Calculated properties

r²SCAN predicts that GaCu2Y2 in Immm has a N(E) within ~0.2 eV of E_F of 0.757 states/eV per atom.
r²SCAN gives Pt3Mo in I4/mmm a N(E) within ~0.2 eV of E_F of 0.725 states/eV per atom and an avg. Fermi velocity v_F of 4.528 10⁵ m/s.
BEEF-vdW predicts that AlPt5 in C2/m has a N(E) within ~0.2 eV of E_F of 0.817 states/eV per atom.
LDA (VWN) gives the (110) face of In2Ag2Au3 in C2/m (7.6 Å thin film) a N(E) within ~0.2 eV of E_F of 0.329 states/eV per atom.